HSE predicts that a (001)-oriented surface of orthorhombic VNiGe (space group Pnma) (7.0 Å film) has an electron work function of 4.48 eV.